DFT results

Ca6LaPt3 [P6_3mc, #186] by r2SCAN → energy of formation -0.76 eV/atom
SrTa2Nb2O6 [P4/mmm, #123] by G0W0@r²SCAN → narrowing of the bands at the Fermi level by G0W0 from r2SCAN -1 %, occupied bandwidth by G0W0 from r2SCAN 9.40 eV, quasiparticle weight Z at the Fermi level by G0W0 from r2SCAN 0.66
Lu3Sc4MgIr8 [P4/mmm, #123] by phonons alone in r²SCAN, at 300 K → mean free path of electrons at 300 K in r2SCAN 87.5 nm
chalcopyrite-type LiPN2 by an optimally tuned hybrid (PBE-based) → calculated excess of the least direct gap over the band gap, by the optimally tuned hybrid 0.90 eV, tuned share of exact exchange at short range 26.9 %, spread of the Wannier function that it's tuned on 2.25 Å²
Mn2TiO6(211) surface [P4_2/mnm, #136] by r2SCAN → surface energy 1.32 J/m2
IrTa3O9 [P6_322, #182], gap: HSE06, wavelength: 589, thickness: 500 by r²SCAN with independent particles and HSE06's gap, where absorption reaches 1 per μm → photon energy at which absorption reaches 1 per μm 3.45 eV
ordered Sn0.25Ge0.25Si0.5 [I-42d, #122] by r2SCAN → energy of formation 0.10 eV/atom
Co5Pt4 [Fm-3m, #225] by r2SCAN → volume 13.1 Å³/atom
Pd2CuGa [I4/mmm, #139] by PBEsol → bulk modulus 184 GPa
ordered In0.5Ga0.5O [Ima2, #46] by HSEsol → calculated band gap 0.68 eV
cubic YSn3(110) surface by r2SCAN → surface energy 0.50 J/m2
CaRu4B4 [P4_2/n, #86], gap: HSE06 by Meep, on PBEsol → mask's difference in best focus between two pitches 7.2 nm, contrast of the mask's dense lines 94.8 %